Computed values

(ethylcyclopentadienyl)(pyrrolyl)ruthenium adsorbed on a full inhibitor layer of acetic acid (bound by AcOH + OH* → C2H3O2* + H2O; 3.4 per nm²) on a-SiO2 with a surface OH coverage of 4.1 per nm² (supercell area of 1.45 nm²) was studied in optB88-vdW//r2SCAN+rVV10 (remark: not checked against measurements; one patch of a glass that a learned potential made; the slab has a lower form), where its non-dissociative adsorption energy (negative if bound) equals -0.97 eV.